- NO adsorbed on dried amorphous SiO2, with strained, exposed Si and 1.4 free OH per nm², coverage 0.69 per nm², intact: HSE06-D3//r2SCAN+rVV10 (remark: the same calculation in r2SCAN+rVV10 missed its lab check; one small patch, and a learned potential made the glass; the surface is metastable, as it has a lower form) adsorption energy (negative if bound) -0.22 eV